DFT results

[r2SCAN] ScPt₄ZnGa₂ (P4/mmm, No. 123): absorption cross section per unit volume of a small sphere in water from 400 to 700 nm = 17 μm²/μm³, absorption cross section per unit volume of a small sphere in water from 700 to 1350 nm = 5.1 μm²/μm³
[r2SCAN] WMoRuRh (Pmmm, No. 47): absorption cross section per unit volume of a small sphere in water from 400 to 700 nm = 8.1 μm²/μm³, absorption cross section per unit volume of a small sphere in water from 700 to 1350 nm = 3.6 μm²/μm³
[r2SCAN] SrIrO3 (C2/c): absorption cross section per unit volume of a small sphere in water from 400 to 700 nm = 20 μm²/μm³, absorption cross section per unit volume of a small sphere in water from 700 to 1350 nm = 10 μm²/μm³
[r2SCAN] Y₂Ni₂Te (P6̄m2, No. 187): absorption cross section per unit volume of a small sphere in water from 400 to 700 nm = 14 μm²/μm³, absorption cross section per unit volume of a small sphere in water from 700 to 1350 nm = 6.4 μm²/μm³
[r2SCAN] Hf₄IrGa₃ (Pmm2, No. 25): absorption cross section per unit volume of a small sphere in water from 400 to 700 nm = 17 μm²/μm³, absorption cross section per unit volume of a small sphere in water from 700 to 1350 nm = 4.6 μm²/μm³
[r2SCAN] YGeSe (I4/mmm, No. 139): absorption cross section per unit volume of a small sphere in water from 400 to 700 nm = 23 μm²/μm³, absorption cross section per unit volume of a small sphere in water from 700 to 1350 nm = 5.0 μm²/μm³
[r2SCAN] Zr₂Ti (Pnma, No. 62): absorption cross section per unit volume of a small sphere in water from 400 to 700 nm = 13 μm²/μm³, absorption cross section per unit volume of a small sphere in water from 700 to 1350 nm = 3.7 μm²/μm³
[r2SCAN] Ti2NbC2 (C2/c): absorption cross section per unit volume of a small sphere in water from 400 to 700 nm = 15 μm²/μm³, absorption cross section per unit volume of a small sphere in water from 700 to 1350 nm = 5.8 μm²/μm³
[r2SCAN] Sc₃Ge₇ (Cmmm, No. 65): absorption cross section per unit volume of a small sphere in water from 400 to 700 nm = 10 μm²/μm³, absorption cross section per unit volume of a small sphere in water from 700 to 1350 nm = 3.1 μm²/μm³
[r2SCAN] Ba2B12H12 (Fm-3): absorption cross section per unit volume of a small sphere in water from 400 to 700 nm = 11 μm²/μm³, absorption cross section per unit volume of a small sphere in water from 700 to 1350 nm = 24 μm²/μm³
[r2SCAN] CeNiSi (I4₁md, No. 109): absorption cross section per unit volume of a small sphere in water from 400 to 700 nm = 21 μm²/μm³, absorption cross section per unit volume of a small sphere in water from 700 to 1350 nm = 4.6 μm²/μm³
[r2SCAN] NiRh2Zn4 (I4/mmm): absorption cross section per unit volume of a small sphere in water from 400 to 700 nm = 22 μm²/μm³, absorption cross section per unit volume of a small sphere in water from 700 to 1350 nm = 4.1 μm²/μm³
[r2SCAN] Ta₄AlC₂P (P6̄m2, No. 187): absorption cross section per unit volume of a small sphere in water from 400 to 700 nm = 12 μm²/μm³, absorption cross section per unit volume of a small sphere in water from 700 to 1350 nm = 5.7 μm²/μm³
[r2SCAN+rVV10] CoPtTe₄ (C2/m, No. 12): absorption cross section per unit volume of a small sphere in water from 400 to 700 nm = 15 μm²/μm³, absorption cross section per unit volume of a small sphere in water from 700 to 1350 nm = 4.4 μm²/μm³
[r2SCAN] Y3CuAl3Ge2 (P-62m): absorption cross section per unit volume of a small sphere in water from 400 to 700 nm = 12 μm²/μm³, absorption cross section per unit volume of a small sphere in water from 700 to 1350 nm = 3.4 μm²/μm³
[r2SCAN] Fe₃Ir (P4/mmm, No. 123): absorption cross section per unit volume of a small sphere in water from 400 to 700 nm = 13 μm²/μm³, absorption cross section per unit volume of a small sphere in water from 700 to 1350 nm = 5.3 μm²/μm³
[r2SCAN] NbPt3Al2 (P4/mmm): absorption cross section per unit volume of a small sphere in water from 400 to 700 nm = 15 μm²/μm³, absorption cross section per unit volume of a small sphere in water from 700 to 1350 nm = 5.4 μm²/μm³
[r2SCAN] ScRu₂B₃ (Cmcm, No. 63): absorption cross section per unit volume of a small sphere in water from 400 to 700 nm = 8.0 μm²/μm³, absorption cross section per unit volume of a small sphere in water from 700 to 1350 nm = 3.2 μm²/μm³
[r2SCAN] Hf₄AgSi₄ (C2/m, No. 12): absorption cross section per unit volume of a small sphere in water from 400 to 700 nm = 13 μm²/μm³, absorption cross section per unit volume of a small sphere in water from 700 to 1350 nm = 4.6 μm²/μm³
[r2SCAN] Zr₂Rh₃Pt₃ (Pmmm, No. 47): absorption cross section per unit volume of a small sphere in water from 400 to 700 nm = 7.4 μm²/μm³, absorption cross section per unit volume of a small sphere in water from 700 to 1350 nm = 4.8 μm²/μm³
[r2SCAN] NbGe (P2₁3, No. 198): absorption cross section per unit volume of a small sphere in water from 400 to 700 nm = 12 μm²/μm³, absorption cross section per unit volume of a small sphere in water from 700 to 1350 nm = 5.0 μm²/μm³
[r2SCAN] Sm₂Ru₅Ga₉ (I4/mmm, No. 139): absorption cross section per unit volume of a small sphere in water from 400 to 700 nm = 13 μm²/μm³, absorption cross section per unit volume of a small sphere in water from 700 to 1350 nm = 3.6 μm²/μm³
[r2SCAN] La₂Pd₃AuAl₄ (P4̄m2, No. 115): absorption cross section per unit volume of a small sphere in water from 400 to 700 nm = 32 μm²/μm³, absorption cross section per unit volume of a small sphere in water from 700 to 1350 nm = 5.2 μm²/μm³
[r2SCAN] TiMnRhIr (F-43m): absorption cross section per unit volume of a small sphere in water from 400 to 700 nm = 8.7 μm²/μm³, absorption cross section per unit volume of a small sphere in water from 700 to 1350 nm = 3.6 μm²/μm³